Calculated properties

HSE06 on r²SCAN+rVV10 geometries predicts that polar orthorhombic (Pca21) HfO2 with Y on 6.25% of the cation sites and compensating vacancies on 1.56% of the O sites ((111) film at 0% biaxial strain, one quasi-random Hf30Y2O63 cell, lowest unconstrained path found for polarization reversal in 32 formula units) has a calculated VBM–CBM gap (at the transition state) of 5.25 eV.
RPBE gives Cl₂ on clean Ni(111) (coverage 1.20 per nm², reacted: split into 2 × Cl (on Ni), 1 Cl-Cl bond opened) (remark: the same calculation in r2SCAN+rVV10 missed its lab check) an adsorption energy with surface reaction, referenced to the gas-phase molecule (exothermic negative) of -3.61 eV.
r²SCAN on r²SCAN+rVV10 geometries predicts that a free-standing wurtzite (P6_3mc) GaN(101̄0) slab with 6 cation layers (2×1 cell, bare, 1 Y_Ga per 33 Å² cell, dopants in the second cation layer) (remark: not checked against measurements) has a solution energy (taking up rock-salt YN and giving off wurtzite GaN) of 1.214 eV per Y and a vacuum-level offset of the doped film minus that of the undoped film (dopant-side face relative to the opposite face) of -0.56 eV.
CCSD(T)//ωB97X-D3(BJ) gives the gas-phase dissociative electron attachment e⁻ + GaBr3(OMe2) → GaBr2(OMe2)⁻ (as loosely held pieces) + Br (remark: not checked against measurements) a 0 K thermochemical threshold energy of 1.17 eV.
ωB97M-V/SMD//B3LYP-D4 gives the aqueous cleavage of the Ge-O bond of Ge(GeH3)3-OH (a cluster model of germanium) by OH⁻ (associative attack at 1 molar etchant, with 3 more water molecules included explicitly) (remark: this method missed its lab check; rough, as its top isn't a saddle) a gas-phase electronic contribution to the activation free energy at 25 °C of -56.2 kJ/mol, a solvation contribution to the Gibbs free energy of activation (implicit solvent, 25 °C) of 27.3 kJ/mol, a ZPE correction to the activation free energy at 25 °C of 8.8 kJ/mol, a thermal enthalpy contribution to the Gibbs free energy of activation at 25 °C of -1.6 kJ/mol and an entropy term (-TΔS) of the free energy barrier at 25 °C of 58.2 kJ/mol.
r²SCAN+rVV10 on r²SCAN geometries predicts that the recoil ejection of S from the surface of surface obtained by adding 8.4 S atoms per nm² to bare Cu(110) (primary knock-on atom S in the topmost position, 4 S–Cu bonds to the slab, directed along the normal toward vacuum, 0.72 nm² cell, 0 K) (remark: the same calculation in r2SCAN missed its lab check on differences between elements' cohesive energies) has an unrelaxed removal energy of neutral S (all atoms fixed) of 5.06 eV.
ωB97X-D3(BJ) predicts that the activated complex through which RuOF₄ and SiH₂I₂ exchange ligands in the gas phase to form RuOF₃I and SiH₂FI (singlet PES) has an imaginary frequency magnitude of 136 cm⁻¹ and a sum of Hirshfeld atomic charges Σq over the fragment from reactant 1 of -0.26 e.
HSE06 on r²SCAN geometries gives a Zn atom (bonded to 4 O; 2.02 Å from the defect) at an O vacancy (charge +2; the missing O was bonded to 1 In and 3 Zn; nearest metals Zn at 2.0 Å, Zn at 2.2 Å, Zn at 2.5 Å, In at 2.6 Å and In at 3.3 Å) in a-In-Zn-O (cation ratio In:Zn = 1:5) (remark: such values missed their lab check; a learned potential made the glass) a ⁶⁷Zn quadrupolar coupling constant C_Q of 26.8 MHz.